Calculated properties

formula, space group, functional, result
TlAgUSe3, No. 63, r2SCAN+rVV10, "band centre from the valence band top (filled shells, U 5f) -0.88 eV; band centre from the valence band top (filled shells, Se 4p) -2.81 eV"
Rb2HgNbBr6, R-3m, r2SCAN+rVV10, "band centre from the valence band top (filled shells, Br 4p) -3.27 eV"
RbU(SO4)2, No. 194, r2SCAN+U, "band centre from the valence band top (filled shells, U 5f) -0.14 eV"
K2CeBiTe4, No. 10, r2SCAN+rVV10, "band centre from the valence band top (filled shells, Bi 6s) -11.13 eV; electrons per atom (filled shells, Bi 6p) 2.4; electrons per atom (filled shells, Te 5s) 1.8; band centre from the valence band top (filled shells, Te 5s) -10.61 eV; electrons per atom (filled shells, Te 5p) 4.7; band centre from the valence band top (filled shells, Te 5p) -2.11 eV"
K3Sr2NpSe6, C2/m, r2SCAN+rVV10, "band centre from the valence band top (filled shells, Se 4p) -1.26 eV"
K2Li2USe4, No. 12, r2SCAN+rVV10, "band centre from the valence band top (filled shells, Se 4p) -2.33 eV"